| Compound | System | Theory | Remark | Result |
|---|---|---|---|---|
| third intermediate in the aqueous cleavage of the Zr-O bond of Zr(OH)3-OZr(OH)3 (a cluster model of ZrO2) by HO2⁻ (keeping its O-O bond) | 3 further explicit waters, etchant at 1 mol/L, a path on which the metal first binds the new group; at this point: with the bond whole and a new group other than water on the metal | ωB97M-V/SMD//B3LYP-D4 | - | Zr(central)–O(leaving) Wiberg index 0.45 |
| Al2O3 on Al0.25Ga0.75N(0001) | Al atom (bonded to 1 O at 1.76 Å, 2 N at 1.85 to 1.87 Å and 1 F at 1.91 Å; bonded to the added F; 0.8 Å into the Al0.25Ga0.75N from the interface at the Ga face (0001) of Al0.25Ga0.75N) at an N vacancy with added F (charge +2; 1.4 Å into the Al0.25Ga0.75N from the interface at the Ga face (0001) of Al0.25Ga0.75N) in a stack | HSE06 ΔSCF | atoms' shifts narrowly missed their lab check; one small model of the interface; the glass has partly ordered; the frozen core made Al's shifts 12% off in test molecules | Al 2p chemical shift relative to the same atom in the absence of the defect 1.58 eV |